Calculated properties

Crystal, Symmetry, Functional, Remark, Highest zone-center phonon frequency [cm-1]
PdRu₈ intermetallic, I4/mmm, GFN1-xTB (tight binding), without LO-TO splitting, 207
TaCoNi₂ intermetallic, P4/mmm, EAM (force field), without LO-TO splitting, 291